Computed values

We ran PBEsol+SOC on Po3Se (Im-3m, no. 229) (remark: doubtful: it includes the strain energy of another functional's geometry) and found that its energy of formation is 0.03 eV/atom.

We ran PBEsol on the (010) surface of Fe3Si4 (C2/m) (3.6 Å film) and found that its surface energy is 2.11 J/m2.

We ran LDA on Al5Sb3Se3 (Pmm2, no. 25) (remark: doubtful: it includes the strain energy of another functional's geometry) and found that its energy of formation is -0.44 eV/atom.

We ran r2SCAN+rVV10 on MnC2O6 (R-3, no. 148) and found that its lattice constant a is 4.541 Å, its lattice constant c is 15.03 Å, its density is 3.247 g/cm³, its mean distance to the nearest neighbour is 1.349 Å and its mean spacing of the layers is 5.011 Å.

When a neutral I-on-Na antisite in NaICl2 (R-3m, no. 166) (supercell of 28 atoms) is calculated with evGW0@r2SCAN (remark: doubtful), the calculated widest gap near the Fermi level is 1.949 eV and the calculated gap between filled and empty levels is 1.949 eV.

We ran MACE-MPA-0 (machine-learned potential) on a Te-on-Se substitution in Hf2SnS4Se2 (P-3m1, no. 164) (1 out of 8) (remark: doubtful: it includes the strain energy of another functional's geometry) and found that its substitution energy is 0.51 eV.

When NaSrBi (P-62m, no. 189) is calculated with TASK, the mean electron mass is 0.15 m_e.

We ran HSE03 on the Ta4MoCr(110) surface (P4/mmm, no. 123) (slab thickness = 6.7 Å) and found that its calculated band gap is 0.00 eV.